We ran DFT-PBEsol on CaGa₂SiN₄ (I4̄2m) and found that its CBM effective mass is 0.23 m_e.
When OsTlOCl₄ (C2/m) is calculated with r²SCAN+rVV10 (remark: without LO-TO splitting), the highest phonon wavenumber at q = 0 (without LO–TO splitting) is 781 cm-1.
When Sr₂PtO₄ (Cmmm) is calculated with DFT-PBEsol (remark: doubtful), the εs is 10.8.
When WSTe (R3m) (-1% (0001) biaxial strain) is calculated with DD-RSH-CAM, the calculated lowest direct bandgap is 1.965 eV.
When In₂Ga₃P₃Bi₂ (R3m) is calculated with PET-MAD-S 1.6 (machine-learned potential) (remark: without LO-TO splitting), the highest phonon wavenumber at q = 0 (without LO–TO splitting) is 363 cm-1.
We ran DFT-r2SCAN on PtS (P42/mmc) (at 6 GPa) and found that its lowest optical phonon frequency at Γ (imaginary shown as negative) is 110.2 cm-1, its mean κ_lat (T = 300 K) is 68.67 W/(m·K), its basal-plane (⊥ c) lattice thermal conductivity at T = 300 K is 69.35 W/(m·K), its lattice thermal conductivity in the c direction at 300 K is 67.32 W/(m·K) and its average lattice thermal conductivity of the isotopically pure crystal at 300 K is 71.75 W/(m·K).
When La₂RhGe (Amm2) is calculated with DFT-PBEsol (remark: doubtful), the intrinsic resistivity at 300 K is 214.1 micro-ohm cm.
When B2 TiRh (Pm-3m) is calculated with DFT (LDA), the mean density of states in a window of roughly ±0.2 eV centred on EF is 1.375 states/eV per atom and the average vF is 3.572 10⁵ m/s.
When WRuIrRh (Pmmm) is calculated with DFT-HSE06, the mean density of states in a window of roughly ±0.2 eV centred on EF is 0.306 states/eV per atom, the average vF is 7.315 10⁵ m/s, the G_VRH is 237.8 GPa, the isotropic Young's modulus in the Voigt–Reuss–Hill (VRH) scheme is 585.4 GPa, the Poisson's ratio νH in the Hill approximation is 0.231 and the longitudinal wave velocity of the polycrystalline aggregate is 6.282 km s⁻¹.
When rhombohedral LaAlO3 (R-3c) (+2% uniaxial strain along [11-20]) is calculated with DFT-PBEsol, the strain energy Es is 3.297 meV per atom and the uniaxial normal stress (compression negative) is 5.639 GPa.
We ran r²SCAN+SOC on Ir₂MnGa (P4/mmm) (in the Ir₂ZnGa lattice) and found that its net spin moment is 1.08 μB per atom.
We ran evGW0@r²SCAN on Cu₂CdSiSeTe₃ (Cm) (-1% uniaxial deformation along [100]) and found that its calculated bandgap energy is 0.95 eV.
We ran DFT-r2SCAN on LuScCu₂O₂Te₂ (P4mm) (in the LuScCu₂O₂Se₂ lattice) (remark: without LO-TO splitting) and found that its highest phonon wavenumber at q = 0 (without LO–TO splitting) is 574 cm-1.
When Ag₂NaTa₃O₉ (P3̄m1) is calculated with DFT-HSE06, the calculated bandgap energy is 3.60 eV.
We ran DFT-HSE06 on LuSc3O6 (R3) (remark: doubtful: it includes the strain energy of another functional's geometry) and found that its formation energy per atom is -3.70 eV atom⁻¹.
We ran PET-MAD-S 1.6 (machine-learned potential) on Ga₆Si₅ (R3̄c) (remark: without LO-TO splitting) and found that its highest phonon wavenumber at q = 0 (without LO–TO splitting) is 429 cm-1.
We ran rVV10 on WMoS₄ (Amm2) and found that its formation energy per atom is -0.93 eV atom⁻¹.
When LiTaOsSn (F4̄3m) is calculated with DFT-HSE06, the calculated lowest direct bandgap is 2.178 eV.
We ran DFT-HSE06 on Ti₂AlAg (P4/mmm) and found that its elastic stiffness c11 is 145.1 GPa, its elastic stiffness c12 is 111.7 GPa, its elastic stiffness c13 is 92.88 GPa, its elastic stiffness c33 is 202.8 GPa and its elastic stiffness c44 is 82.55 GPa.
When LuAl₂Si₂ (P3̄m1) (+0.8% (0001) biaxial strain) is calculated with DFT-PBEsol (remark: without LO-TO splitting), the highest phonon wavenumber at q = 0 (without LO–TO splitting) is 375 cm-1.
We ran RPA@r²SCAN on AlNiP (P-6m2) (remark: doubtful: it includes the strain energy of another functional's geometry) and found that its formation energy per atom is -0.26 eV atom⁻¹.
When MgHg₂S₃ (Immm) is calculated with DFT-r2SCAN, the lowest optical phonon frequency at Γ (imaginary shown as negative) is 31.01 cm-1.
We ran DFT-r2SCAN on Rb₂MoI₄Br₂ (I4/mmm) and found that its formation energy per atom is -1.22 eV atom⁻¹.
When LaAuSi₂ (R3̄m) is calculated with DFT-r2SCAN, the mass per unit volume is 7.862 g/cc, the average nearest-neighbor distance is 2.683 Å, the lattice parameter along the a axis is 4.168 Å, the unit-cell parameter c is 16.51 Å and the average nearest-neighbor distance at the 6-coordinate Au site is 2.559 Å.